Computed values

When a thin (110)-oriented layer of Y$_4$RuCu$_3$ (about 7 Å thick, with Zn for the outermost Cu) is calculated with PBEsol, the E$_{vac}$ − E$_F$ is 3.6 eV.
When Lu incorporated on the Sn sublattice (LuSn) in romarchite (SnO) (1 in 16) is calculated with SevenNet-l3i5 (machine-learned potential) (remark: doubtful: it includes the strain energy of another functional's geometry), the substitution energy E$_{sub}$ is -3.4 eV.
We ran r2SCAN+rVV10 on Pt$_2$SSe$_3$ in P3m1 and found that its near-Fermi-level density of states (DOS, window half-width ≈ 0.4 eV) is 0.142 states/eV per atom.
We ran r2SCAN+D3(BJ)-ATM on Sr incorporated on the Ba sublattice (SrBa) (site 1 of 2) in Ba$_3$Hf$_2$InO$_9$ in P$\bar{3}$m1 (1 in 6) and found that its substitution energy E$_{sub}$ is 0.3 eV.
When the (110) surface of CdHg2Te3 in F222 (6.0 Å film) is calculated with HSE06, the computed minimum direct energy gap is 1.828 eV.
When the (101) surface of Y3Ru2Ni in P4/mmm (9.6 Å film) is calculated with PBEsol, the computed band gap E$_g$ is 0.0 eV.
We ran r2SCAN on the BaSrPd$_2$P$_2$(11$\bar{2}$0) surface in P$\bar{3}$m1 (4.1 Å film) and found that its nearest-neighbor distance averaged over all atoms is 2.504 Å, its film thickness measured between the outermost atomic centers is 3.361 Å and its shortest nearest-neighbor distance is 2.252 Å.
When Ti substituting for Hf in Hf2TaPt9 in P4/mmm (1 in 4) is calculated with MACE-MPA-0 (machine-learned potential), the substitution energy E$_{sub}$ is 1.0 eV.
We ran r2SCAN+rVV10 on the Ni$_8$Sn$_2$Sb(001) surface in Immm (16.4 Å film) and found that its near-Fermi-level density of states (DOS, window half-width ≈ 0.2 eV) is 0.737 states/eV per atom.
We ran r2SCAN on the TaNbWMo(110) surface in F$\bar{4}$3m (9.1 Å film) and found that its near-Fermi-level density of states (DOS, window half-width ≈ 0.2 eV) is 0.840 states/eV per atom.
We ran PET-MAD-S 1.6 (machine-learned potential) on the Pt$_4$Sn(001) surface in Imma (22.0 Å film) and found that its surface formation energy is 1.7 J m⁻².
When Ge3SSe5 in P31m is calculated with B3PW91, the computed band gap E$_g$ is 1.0 eV.